Nb substituting for Mo (site 2 of 4) in Mo4S3Se5 [P3m1] (1 in 12) was studied in rev-vdW-DF2 (remark: doubtful), where its total spin moment per cell equals 0.163 μ_B and its largest local magnetic moment (spin contribution) equals 0.036 μ_B. Within PBE0, rock salt barium sulfide [Fm-3m, cubic] is found to have a computed maximum gap around the Fermi energy of 3.896 eV and a computed energy of the lowest unoccupied state relative to the highest occupied state of 3.896 eV. As measured, it has a band gap of 3.8 eV (rock salt). A film with its surfaces parallel to the (001) planes of TiAl2 (about 12 Å thick) was studied in GGA-PBEsol, where its lattice parameter a equals 3.934 Å, its length of lattice vector b equals 3.934 Å, its mean nearest-neighbor separation equals 2.712 Å and its thickness d from the bottommost to the topmost atom equals 10.25 Å. NbMoS4 [P-3m1, trigonal] was studied in DFT-LDA (remark: doubtful), where its average DOS within approximately ±0.4 eV of the Fermi level equals 0.354 states/eV per atom. Within GGA-PBEsol, an ordered Zr0.5Ti0.5GeSi(1 1 0) slab [F222, orthorhombic] (4.3 Å film) is found to have a mean nearest-neighbor separation of 2.543 Å, a separation of the film's two opposite outermost atomic planes of 2.868 Å and a minimum interatomic distance of 2.472 Å. Within r2SCAN+D3(BJ), neutral O at an interstitial site (O_i) in trigonal selenium [P3221, trigonal] (27-atom cell) is found to have a computed maximum gap around the Fermi energy of 1.024 eV and a computed energy of the lowest unoccupied state relative to the highest occupied state of 1.024 eV. Experiment gives undoped Se (grey (trigonal), P3121) a band gap of 1.8 eV. A Sn substitutional on As (SnAs) (next to 1 Ga and 3 In) in ordered In0.5Ga0.5As [P3m1, trigonal] (1 in 18) was studied in GGA-PBEsol, where its computed energy of the lowest unoccupied state relative to the highest occupied state equals 0.000 eV. A neutral Si vacancy (VSi) (site 2 of 2) in SnSi2Ge3 [P3m1, trigonal] (24-atom cell, from the pure elements) was studied in DFT-LDA (remark: doubtful: it includes the strain energy of another functional's geometry), where its energy of formation equals 2.31 eV.